Computed values

We ran DFT (PBEsol) on the neutral point defect Vac_C (site 6 of 6) in Ta3NbV2C6 (#156) (48 atoms per supercell) and found that its density of states within about 0.4 eV of the Fermi level is 0.389 states/eV per atom.
When Hf9Zr3N5F (Cm) (middle pair) is calculated with r2SCAN meta-GGA (remark: doubtful: the reference from which the result counts may be unsound), the interaction energy of the pair (negative for attraction) is 0.040 eV.
We ran PBEsol+DMFT on the (110) surface plane of FeBiO4 (#109) (4.8 Å thick film) and found that its largest lasting moment of a d shell in the paramagnet is 2.733 μB and its largest instantaneous moment of a d shell is 3.034 μB.
We ran DFT (PBEsol) on the (110) surface plane of TiNb2Mo (#225) (11.3 Å thick film) (remark: doubtful) and found that its density of states within about 0.2 eV of the Fermi level is 1.451 states/eV per atom.
We ran DFT (PBEsol) on the point defect In_Sn in Pd7Sn (#225) (1/4 substitution) and found that its density of states within about 0.4 eV of the Fermi level is 1.135 states/eV per atom.
We ran r2SCAN meta-GGA on K3NbSe2Te2 (#42) and found that its formation energy is -1.2 eV/atom.
When the point defect Fe_Ir in Ir2Co3 (#139) (1/10 substitution) is calculated with MACE-MPA-0 (machine-learned potential), the substitution energy is -0.2 eV.
When the neutral point defect F_i in Pb4SnS4Se (#8) (30 atoms per supercell) is calculated with r2SCAN meta-GGA, the largest shift of a host atom is 0.390 Å.